{"compound": "C2H8Cl3MnN", "space_group": "P21/c", "method": "r²SCAN+rVV10", "effective hole mass parallel to b [m_0]": 11, "hole effective mass along c [m_0]": 29}
{"compound": "GaK3S3", "space_group": "No. 14", "method": "r²SCAN+rVV10", "hole effective mass at 13° from the c axis [m_0]": 2.7, "effective hole mass parallel to b [m_0]": 6.1, "mh at 13° to the (100) plane normal [m_0]": 13}
{"compound": "InLiMg2Te4", "space_group": "No. 121", "method": "r²SCAN+rVV10", "mh (∥ ab) [m_0]": 0.86, "hole effective mass along c [m_0]": 0.83}
{"compound": "NaAcTe2O8", "space_group": "I-4", "method": "DFT-r2SCAN", "mh (∥ ab) [m_0]": 12, "hole effective mass along c [m_0]": 21}
{"compound": "BO3V", "space_group": "No. 11", "method": "r²SCAN+U", "effective hole mass along a direction 7° from the a axis [m_0]": 4.5, "effective hole mass parallel to b [m_0]": 6.3, "m* of holes at 7° from the normal to (001) [m_0]": 20}
{"compound": "HfSe3Tl2", "space_group": "No. 11", "method": "r²SCAN+rVV10", "effective hole mass along a direction 23° from the a axis [m_0]": 0.14, "effective hole mass parallel to b [m_0]": 0.78, "hole mass mh at 10 degrees from [101] [m_0]": 0.95}
{"compound": "Rb2MgNp2Se6", "space_group": "C2/m", "method": "r²SCAN+rVV10", "effective hole mass parallel to b [m_0]": 2.6, "hole effective mass along the a axis [m_0]": 2.8}
{"compound": "Li2Pb2S6U", "space_group": "No. 12", "method": "r²SCAN+rVV10", "effective hole mass parallel to b [m_0]": 0.60, "effective hole mass along a direction 7° from the a axis [m_0]": 0.72, "m* of holes at 7° from the normal to (001) [m_0]": 7.9}
{"compound": "Ca4O6Ru", "space_group": "No. 167", "method": "DFT-r2SCAN", "mh (∥ ab) [m_0]": 3.5, "hole effective mass along c [m_0]": 1.2}
{"compound": "Ce2SbON", "space_group": "I-4m2", "method": "DFT-r2SCAN", "mh (∥ ab) [m_0]": 0.65, "hole effective mass along c [m_0]": 3.1}
{"compound": "F12K2RbRh3", "space_group": "No. 166", "method": "DFT-r2SCAN", "mh (∥ ab) [m_0]": 11, "hole effective mass along c [m_0]": 31}
{"compound": "Bi2Br9CsK2", "space_group": "No. 150", "method": "r²SCAN+rVV10", "mh (∥ ab) [m_0]": 2.7, "hole effective mass along c [m_0]": 0.50}